| formula | case | functional | remark | result |
|---|---|---|---|---|
| hydroxylated m-HfO2(-111) with 2.3 terminal and 2.3 bridging OH groups per nm² | band of the Hf-O stretch of OH bonded to Hf and Zn (mixed with the skeletal bend at Zn bonded to C and two O; one mode per cell) at the reacting site after the step O-H* + ZnEt2 → O-ZnEt* + C2H6, 1.3 nm² cell | r²SCAN+rVV10 | such values missed their lab check in r2SCAN+rVV10; the product may have lower forms | harmonic frequency ω 473 cm-1 |
| (101) surface of α-cristobalite SiO2 with 4.9 Q³ silanols/nm² | band of the O-H stretch of OH bonded to Hf and Si (one mode per cell) at the reacting site after the step O-HfCl3* + NH3 → O-HfCl2(NH2)* + HCl (earlier: HfCl4 binds at O-H and loses Cl as HCl), 1.6 nm² cell | r²SCAN+rVV10 | such values missed their lab check in r2SCAN+rVV10; the product may have lower forms | harmonic frequency ω 3663 cm-1; Morse estimate of the anharmonic vibrational wave number 3469 cm-1; harmonic frequency with H replaced by D 2666 cm-1 |
| Si(100)-(2×1):H with one H bonded to each Si of every dimer | band of the antisymmetric C-H stretch of CH3 bonded to Si (6 modes per cell) at the reacting site after the step Si-H* + SiMe3Cl → Si-SiMe3* + HCl, 1.2 nm² cell | rev-vdW-DF2 | the product may have lower forms | intensity-weighted band center in the harmonic approximation 3008 cm-1 |
| β-Si3N4(0001) with 6.0 NH2 and 6.0 NH per nm² | band of the umbrella of CH3 bonded to N (4 modes per cell) at the reacting site after the step N-H* + HfCp(NMe2)3 → N-Hf(C5H5)(NMe2)2* + HNMe2, 1.5 nm² cell | r²SCAN+rVV10 | such values missed their lab check in r2SCAN+rVV10; the product may have lower forms | intensity-weighted band center in the harmonic approximation 1444 cm-1; harmonic frequency with H replaced by D 1101 cm-1 |
| AlN(10-10) with all Al on-top sites singly occupied by NH2 and all N on-top sites by H | band of the umbrella of CH3 bonded to N (mixed with the antisymmetric deformation of CH3 bonded to N; 6 modes per cell) at the reacting site after the step N-H* + Hf(NMe2)4 → N-Hf(NMe2)3* + HNMe2, 0.9 nm² cell | GGA-PBEsol | the product may have lower forms | intensity-weighted band center in the harmonic approximation 1367 cm-1 |
| hydroxylated α-Al2O3(0001), with 15.3 bridging OH per nm² | gain peak (mostly the O-H stretch of weakly hydrogen-bonded OH bonded to two Al; the lower in wavenumber of 2 such) in the infrared difference spectrum (after less before, reacting groups only, field normal to the surface, 20 cm-1 line width) of the step O-H* + MoOCl4 → O-MoOCl3* + HCl, 1.4 nm² cell | r²SCAN+rVV10 | such values missed their lab check in r2SCAN+rVV10; the product may have lower forms | harmonic frequency ω 3588 cm-1 |